We ran r²SCAN+rVV10 on the reaction O-Hf(NMe2)3* → O-Hf(NMe2)(NMeCH2)* + HNMe2 (hydrogen transfer between ligands; following O-H* + Hf(NMe2)4 → O-Hf(NMe2)3* + HNMe2; the grafted Hf is bonded to two O of the surface) on m-HfO<sub>2</sub>(-111) surface with mixed hydroxylation, 2.3 bridging and 2.3 terminal OH per nm² (1.31 nm² cell) and found that its new Hf-C bond length in the product is 2.22 angstrom.